Calculated properties

[r2SCAN+rVV10] monoclinic C8H12ClN3O3S in P21: closest H–O contact distance = 0.98 Å, closest H–N contact distance = 1.02 Å, closest C–H contact distance = 1.08 Å, closest C–O contact distance = 1.23 Å, closest C–N contact distance = 1.31 Å, closest C–S contact distance = 1.80 Å
[r2SCAN] rhombohedral CHfNTa in R3m: width of the photon-energy range with hyperbolic dispersion = 0.33 eV, mean imaginary dielectric constant ε₂ due to interband transitions at wavelengths of 800 to 2500 nm = 18